According to PBEsol, the (11-20) surface of CrRh3 [P-6m2] (6.6 Å film) has a surface energy of 3.05 J/m2.
According to r2SCAN, the (10-11) surface of SrTiO3 [R-3] (8.9 Å film) has a surface energy of 0.80 J/m2.
According to HISS+SOC, the (100) surface of InGa3Al2N6 [C2] (9.6 Å film) (remark: doubtful: it includes the strain energy of another functional's geometry) has a surface energy of 2.18 J/m2.
At the PBEsol level, Sc₄PtNi₃(11-20) [R-3m] (6.7 Å thin film) shows a surface energy of 1.48 J/m2.
According to r2SCAN, BaZnInGa₂(010) [Imm2] (11.3 Å thin film) has a surface energy of 0.74 J/m2.
At the r2SCAN+D3(BJ)+SOC level, RbSnInCl₆(11-20) [P312] (3.5 Å thin film) (remark: doubtful: it includes the strain energy of another functional's geometry) shows a surface energy of 0.18 J/m2.
At the MS-PBEl level, the (110) surface of Ti3ZnAl [Cmcm] (7.6 Å film) (remark: doubtful: it includes the strain energy of another functional's geometry) shows a surface energy of 2.00 J/m2.
According to N12, MgGa₂SiN₄(100) [I-42m] (9.1 Å thin film) (remark: doubtful: it includes the strain energy of another functional's geometry) has a surface energy of 3.26 J/m2.
At the PET-OMAD-S (machine-learned potential) level, Pd₇Cu₄Ga(10-10) [P-3m1] (3.7 Å thin film) shows a surface energy of 1.80 J/m2.
According to PBEsol, the (100) surface of Sr2Ag2In [C2/c] (10.2 Å film) has a surface energy of 0.62 J/m2.
At the BLYP level, Hf₂GaN(11-20) [R-3m] (4.8 Å thin film) (remark: doubtful: it includes the strain energy of another functional's geometry) shows a surface energy of 1.48 J/m2.
According to HSE06, the (010) surface of K2AuAgO4 [Amm2] (6.4 Å film) has a surface energy of 0.21 J/m2.
At the HSE06 level, Ti₂Al(10-10) [P-62m] (8.7 Å thin film) (remark: doubtful: it includes the strain energy of another functional's geometry) shows a surface energy of 1.93 J/m2.
At the r2SCAN level, Ti₄Co₃(0001) [P6₃/m] (6.3 Å thin film) shows a surface energy of 2.27 J/m2.
At the PBEsol level, TaFeRhZn(110) [F-43m] (10.6 Å thin film) shows a surface energy of 2.56 J/m2.
According to r2SCAN, BaZn₂Sb₂(010) [Pnma] (9.0 Å thin film) has a surface energy of 0.51 J/m2.